Computed values

Compound & Symmetry & Case & Functional & Result \\
\hline
Ca1 Ga1 Sn1 & P6$_3$/mmc & neutral missing Ca atom (next to 6 Sn), supercell of 36 atoms & GGA-PBEsol & density of states within about 0.4 eV of the Fermi level 0.184 states/eV per atom \\
Mg2 Pt1 Sr1 & R3m & - & GGA-PBEsol & density of states within about 0.4 eV of the Fermi level 0.562 states/eV per atom \\
Co4 Fe1 & P$\bar{6}$m2 & Ni dopant on a Fe site, 16.7% Ni doping & r²SCAN & density of states within about 0.4 eV of the Fermi level 0.848 states/eV per atom; spin polarisation near the Fermi level -69.49 %; net spin moment of the cell 54.74 μB; largest spin moment on one atom 2.754 μB \\
In3 Sr5 & Fmmm & Cd dopant on an In site (site 1 of 3), on 1 of 12 sublattice sites & HSE & density of states within about 0.4 eV of the Fermi level 0.831 states/eV per atom \\
Co7 Ir1 Rh6 & P3m1 & - & PBEsol+SOC & density of states within about 0.4 eV of the Fermi level 1.288 states/eV per atom; largest spin moment on one atom 1.826 μB; largest orbital moment on one atom, in size 0.098 μB \\
L10 AuCu & - & - & LDA & density of states within about 0.4 eV of the Fermi level 0.296 states/eV per atom \\
ScRuRh2B & P4/mmm & neutral H interstitial, 30-atom cell & GGA-PBEsol & density of states within about 0.4 eV of the Fermi level 0.550 states/eV per atom \\
S10 Ta2 W3 & P1 & Se dopant on a S site (site 10 of 10), on 1 of 20 sublattice sites & rVV10 & density of states within about 0.4 eV of the Fermi level 0.355 states/eV per atom \\